First-principles data

formula, symmetry, system, method, remark, result
TiRh2CuAl8, Cmmm, "+3% [001] uniaxial strain, lateral dimensions fixed", PET-OMAD-S (machine-learned potential), -, elastic strain energy 9.592 meV atom⁻¹; axial stress under uniaxial loading (tensile positive) 5.670 GPa
rock-salt YbSe, Fm-3m, +1% biaxial strain in the (001) plane, TPSS, 4f levels left out, elastic strain energy 2.207 meV atom⁻¹; mean in-plane normal stress in the tension-positive convention 1.364 GPa
IrCo2, Immm, under biaxial strain of +4.5% in the (010) plane, PET-OMat-S (machine-learned potential), -, elastic strain energy 34.24 meV atom⁻¹; mean in-plane normal stress in the tension-positive convention 9.274 GPa
YLaSiGeO7, P1, "+3.6% (010) biaxial strain, out-of-plane dimension fixed", DFT-PBEsol, -, elastic strain energy 28.55 meV atom⁻¹; mean in-plane normal stress in the tension-positive convention 8.349 GPa
Cs2LiIrC6N6, Fm-3m, +3.6% biaxial strain in the (001) plane, DFT-PBEsol, -, elastic strain energy 6.226 meV atom⁻¹; mean in-plane normal stress in the tension-positive convention 1.376 GPa
CoPd, P-6m2, [0001] axis strained uniaxially by -1.5%, MACE-MPA-0 (machine-learned potential), -, elastic strain energy 2.702 meV atom⁻¹; axial stress under uniaxial loading (tensile positive) -4.309 GPa
Si6C5Ge, Cm, under biaxial strain of -0.5% in the (001) plane, PET-OMAD-S (machine-learned potential), -, elastic strain energy 0.797 meV atom⁻¹; mean in-plane normal stress in the tension-positive convention -2.233 GPa
NaCuO, I4/mmm, "-4.5% biaxial strain in the (100) plane, other dimensions held", SevenNet-l3i5 (machine-learned potential), -, elastic strain energy 20.99 meV atom⁻¹; mean in-plane normal stress in the tension-positive convention -5.480 GPa
Ta5Nb2Ru7, P4/mmm, "+4.5% (001) biaxial strain, out-of-plane dimension fixed", DFT-PBEsol, doubtful, elastic strain energy 94.31 meV atom⁻¹
GeSi11, Cm, -1.6% biaxial strain in the (001) plane, DFT-r2SCAN, -, elastic strain energy 6.628 meV atom⁻¹; mean in-plane normal stress in the tension-positive convention -3.330 GPa
Fe2CoPd, P4/mmm, "-1.5% biaxial strain in the (001) plane, other dimensions held", CHGNet 0.3.0 (machine-learned potential), -, elastic strain energy 2.969 meV atom⁻¹; mean in-plane normal stress in the tension-positive convention -2.611 GPa
Ge2Sb2Te5, Cm, +1.2% uniaxial strain along [010], DFT-PBEsol, -, elastic strain energy 1.703 meV atom⁻¹; axial stress under uniaxial loading (tensile positive) 1.526 GPa